First-principles data

Crystal; Space group; Theory; Plasma frequency [eV]; RMS Fermi velocity [×10⁵ m/s]; ρλ [×10⁻¹⁶ Ω m²]; Minimum plasma energy ħω_p [eV]; Largest principal plasma frequency [eV]; ρλ product along the best axis [×10⁻¹⁶ Ω m²]
La2Rh3CuSn4; P-4m2; r²SCAN; 4.24; 4.83; 13.8; 2.74; 4.82; 10.8
Sr3Ni2Rh7; R-3m; r²SCAN; 3.42; 3.15; 15.3; 1.55; 4.04; 11.4
Mn2Ni3Zn intermetallic; P4/mmm, #123; r²SCAN; 5.82; 6.87; 12.4; 5.78; 5.92; 11.8
ScMg2Sn intermetallic; P4/mmm, #123; r²SCAN; 4.60; 7.11; 17.1; 4.36; 4.72; 16.7
ScMg3Ni4 intermetallic; P4/mmm, #123; r²SCAN; 5.01; 5.72; 12.3; 4.93; 5.16; 12.2
bismuth chromium sulfide (BiCrS2); R-3m, #166; r²SCAN; 4.85; 12.3; 25.8; 0.75; 5.92; 17.3
Cu6Zn5 intermetallic; Immm, #71; r²SCAN; 7.53; 10.8; 9.69; 7.36; 7.66; 8.95
LaCu2In; Pmma; r²SCAN; 3.49; 3.60; 15.9; 3.06; 4.08; 12.2
Sc4Pd2Zn intermetallic; R-3m, #166; r²SCAN; 3.01; 3.43; 19.5; 2.91; 3.18; 16.8
bismuth antimonide (Bi2Sb3); Cm, #8; r²SCAN+rVV10; 0.78; 4.51; 388; 0.70; 0.91; 286
yttrium tin selenide (Y4SnSe2); Cmcm, #63; r²SCAN+rVV10; 2.27; 2.89; 29.9; 1.56; 2.56; 24.2
thulium telluride (TmTe2); P4/nmm, #129; r²SCAN+rVV10; 5.11; 13.9; 26.7; 0.31; 6.26; 17.8
barium gallium germanide (Ba2Ga3Ge5); P-4m2, #115; r²SCAN; 5.52; 10.0; 17.3; 1.13; 6.71; 11.8
Y2Pd4AlSn intermetallic; P-3m1, #164; r²SCAN; 5.09; 5.77; 11.9; 3.51; 5.72; 9.81
indium telluride (In5Te6); C2/m, #12; r²SCAN+rVV10; 4.01; 8.67; 28.0; 3.84; 4.30; 24.6
scandium molybdenum silicide (Sc2Mo3Si4); P21/c, #14; r²SCAN; 1.45; 2.16; 56.4; 1.33; 1.57; 48.8
TbFe6Ge6; Cmcm; r²SCAN; 1.96; 2.45; 33.5; 1.76; 2.24; 28.0
Mg6Ag5Al intermetallic; Immm, #71; r²SCAN; 6.93; 11.4; 12.0; 6.55; 7.28; 10.7
CaMg8Ag4 intermetallic; I4/mmm, #139; r²SCAN; 5.10; 7.17; 15.1; 4.97; 5.16; 15.0
La2MgCo2 intermetallic; P4/mbm, #127; r²SCAN; 2.03; 2.64; 34.7; 1.98; 2.05; 32.5
gadolinium platinum silicide (GdPt2Si); Pnma, #62; r²SCAN; 2.77; 3.78; 25.6; 2.36; 3.16; 20.6
sodium cerium indium selenide (Na2CeInSe4); P2/m, #10; r²SCAN+rVV10; 1.06; 1.73; 163; 0.73; 1.24; 120
scandium zinc germanide (ScZn2Ge2); Cmcm, #63; r²SCAN; 5.04; 8.02; 16.6; 4.00; 5.62; 13.9
Ni7AsP2; I4/mmm; r²SCAN; 3.99; 3.12; 10.6; 2.10; 4.66; 7.74